Computed values

(010)-oriented orthorhombic ScZrGa4 surface in Imm2, #44, film 6.6 angstroms in thickness by rev-vdW-DF2 -> density of states within about 0.2 eV of the Fermi level 0.628 states/eV per atom